Y3SbO7 (space group Cmcm) by a search for surface states (r2SCAN) => calculated in-gap extent of unoccupied surface states below the bulk CBM 0.76 eV, calculated in-gap extent of occupied surface states above the bulk VBM 0.19 eV, calculated total extent of surface states into the band gap 0.95 eV